1. alpha-SrSi₂, (001) facet, 4.9 Å thin film: revPBE work function 3.2 eV
2. AlSc₄N₅ [C2/m]: r2SCAN theoretical band gap 0.6 eV